When a beryllium–hydrogen defect pair (Be_Ga–H_i) in GaN (charge 0, C3v symmetry, atom: the defect's H, with 1 N as neighbours) is calculated with r2SCAN meta-GGA, the maximum eigenvalue of the atom's 3×3 on-site Hessian block (all other atoms frozen) is 44.1 eV/Å², the intermediate principal value of the onsite force-constant tensor Φ_ii (all other atoms clamped) is 1.82 eV/Å², the minimum principal value of the onsite force-constant tensor Φ_ii (all other atoms clamped) is 1.81 eV/Å² and the harmonic ZPE(H) − ZPE(D) is 85 meV.